Simulation summary

According to r2SCAN+rVV10, orthorhombic GaZn2NO2 (No. 36) has a computed smallest direct gap of 1.562 eV.
According to HSE06, cubic RuW3 (No. 221) has a computed E_gap of 0.0 eV.
According to HSE06, WV2C2Si (P63/mmc) has a formation energy from the elements of -0.3 eV per atom.
According to PBEsol, cubic Zn2AgHf (No. 225) (remark: without LO-TO splitting) has a highest phonon wavenumber at q = 0 (without LO–TO splitting) of 189 1/cm.
At the PET-MAD-S 1.6 (machine-learned potential) level, orthorhombic ZnIn (No. 59) shows a volume of 21 Å3/atom.
According to r2SCAN+SOC, tetragonal Al4Ir5RuMo2 (No. 139) has a near-Fermi-level density of states (DOS, window half-width ≈ 0.4 eV) of 0.291 states/eV per atom.
According to LDA, trigonal Sn3S2Se4 (No. 164) has a volume of 24 Å3/atom.
According to PET-OMAD-S (machine-learned potential), thortveitite (Sc2Si2O7) (C2/m) has a bulk modulus B of 164 GPa.
According to PBEsol, monoclinic NiCoIr2 (No. 12) (+0.75% uniaxial deformation along [100]) (remark: without LO-TO splitting) has a highest phonon wavenumber at q = 0 (without LO–TO splitting) of 259 1/cm.
According to DD-r2SCANH, 2H-SiC (+1.5% (11-20) biaxial strain, out-of-plane dimension fixed) has a computed E_gap of 3.4 eV. Experimentally, unstrained SiC (2H, P63mc) has a band gap of 3.2 eV.
According to rVV10, orthorhombic H5NBr2 (No. 44) has a volume of 16 Å3/atom.
According to r2SCAN-L, Ni2STe (P-4m2) has a volume of 19 Å3/atom.
According to LDA, rhombohedral SnPd2Ca (No. 166) has a near-Fermi-level density of states (DOS, window half-width ≈ 0.2 eV) of 0.506 states/eV per atom and a Fermi-surface average of vF of 6.958 10⁵ m/s.
At the r²SCAN level, tetragonal VTa2C3 (No. 123) shows a formation energy from the elements of -0.7 eV per atom.
At the rVV10 level, orthorhombic YSmO2Br2 (No. 74) (+1% (001) biaxial strain, out-of-plane dimension fixed) shows a net magnetic moment μ of 0.8 μ_B/atom.
At the PBEsol level, monoclinic Mg4STe3 (No. 8) ((001) biaxial strain, ε = +1%) shows a lowest zone-center optical phonon frequency (negative if imaginary) of 40.98 1/cm, an orientationally averaged electronic relative permittivity εr,∞ of 5.402 and a mean long-wavelength refractive index of 2.324.
According to HSE06, orthorhombic Fe3Ru3ZrHf2Si3 (No. 44) has a formation energy from the elements of -0.5 eV per atom.
At the PBEsol level, monoclinic VLiO3 (No. 8) shows a lowest zone-center optical phonon frequency (negative if imaginary) of 47.80 1/cm, an orientationally averaged electronic relative permittivity εr,∞ of 2.921 and a mean long-wavelength refractive index of 1.709.
At the HISS level, monoclinic TiNbGeSi3 (No. 5) (in the HfTiGeSi3 lattice) shows a near-Fermi-level density of states (DOS, window half-width ≈ 0.2 eV) of 0.202 states/eV per atom.
At the PET-OMat-S (machine-learned potential) level, cubic SnTi3C (No. 221) shows a longitudinal sound velocity vl (polycrystalline) of 5.869 km/s, a shear sound speed (polycrystalline) of 2.755 km/s and a θD^el of 371.8 K.
According to PBEsol, rhombohedral MoTa2HfO6 (No. 146) (remark: doubtful) has a formation energy from the elements of -2.2 eV per atom.
According to HSE06, monoclinic V2HfSrO8 (No. 12) (-0.75% uniaxial deformation along [001]) has a computed smallest direct gap of 4.720 eV.
According to HSE06, tetragonal CaSO4 (No. 141) has a computed E_gap of 8.0 eV.
At the r²SCAN level, TiMo3 (P4/mmm) shows a calculated density of 8.916 g/cm^3, a mean NN distance of 2.728 Å, a unit-cell edge length a of 4.452 Å, a unit-cell parameter c of 3.154 Å and a ⟨d⟩ from the Mo site to its 8 NNs of 2.728 Å.
According to PBEsol, cristobalite-type PNO (No. 24) has a volume of 13 Å3/atom.
According to PBEsol, orthorhombic Cu2Pd3Ge (No. 65) has a lowest zone-center optical phonon frequency (negative if imaginary) of 93.22 1/cm.
According to PET-OMAD-S (machine-learned potential), SrAgSeCl (P4/nmm) has a volume of 23 Å3/atom.
At the MACE-MPA-0+D3(BJ) (machine-learned potential) level, CdI2-type VI2 (P-3m1) (-3% uniaxial strain along [1-100]) shows a lowest zone-center optical phonon frequency (negative if imaginary) of 95.84 1/cm.
According to rSCAN, tetragonal RuCuCaSi2 (No. 119) has a near-Fermi-level density of states (DOS, window half-width ≈ 0.2 eV) of 0.522 states/eV per atom.
At the MACE-MPA-0 (machine-learned potential) level, rhombohedral B4Al3Sb4As3 (No. 160) shows a bulk modulus B of 84 GPa.
According to HSE06, TaIrGe (P-6m2) has a formation energy from the elements of -0.7 eV per atom.
According to PBEsol, tetragonal Li2BF5 (No. 141) has a low-frequency dielectric constant of 6.